Computed values

compound; space group; case; functional; computed band gap [eV]
Cu3InO2(100) slab; P2; slab thickness = 4.6 Å; GGA-PBE; 0.88